Ga3PAs2 (space group P3m1), (0001) plane strained biaxially by -1.5% by SevenNet-0 (machine-learned potential) -> lowest optical phonon frequency at Γ (imaginary shown as negative) 57.74 cm⁻¹
VSiC2 (space group P3m1) by PET-OMat-S (machine-learned potential) (remark: without LO-TO splitting) -> highest optical phonon frequency at Γ 794 cm⁻¹
ZrP (space group Fm-3m) by DFT (r2SCAN) -> density of electronic states g(E) within roughly 0.2 eV on either side of the Fermi level 0.451 states/eV per atom, mean carrier speed at the Fermi energy 8.156 10⁵ m/s
Zn4S3Te (space group P3m1) by PBEsol+D3 -> m_e* 0.15 m_0
InBNP (space group P3m1) by DFT (r2SCAN) (remark: doubtful: the gap is so narrow that the bands may be crossed or inverted) -> theoretical minimum vertical band gap 0.079 eV
RePdAgIn (space group F-43m) by DFT-PBEsol (remark: without LO-TO splitting) -> highest optical phonon frequency at Γ 164 cm⁻¹
Na6LiAgS4 (space group C2/m) by PBE0 -> theoretical band gap 4.2 eV
In2GeS (space group R3m) by SevenNet-0 (machine-learned potential) -> lowest optical phonon frequency at Γ (imaginary shown as negative) 41.63 cm⁻¹
ordered Ge1.5Sn1.5N4 (space group R-3m), +2% biaxial strain in (11-20), no Poisson relaxation by DFT-PBEsol -> strain energy per atom 13.07 meV/atom, mean in-plane stress (negative in compression) 8.967 GPa
tetragonal BaTiO3 (space group P4mm), +2.4% biaxial strain in the (100) plane by PBE+U (remark: doubtful) -> strain energy per atom 11.24 meV/atom, mean in-plane stress (negative in compression) 5.064 GPa
NaAgO2 (space group C2/m), under +4.5% shear between [010] and [100] by PET-OMat-S (machine-learned potential) -> strain energy per atom 1.105 meV/atom, shear stress 0.587 GPa
α-cristobalite silicon(IV) oxide (space group P41212), under +1.5% shear between [110] and [001] by BKS (force field) -> lowest optical phonon frequency at Γ (imaginary shown as negative) 102.2 cm⁻¹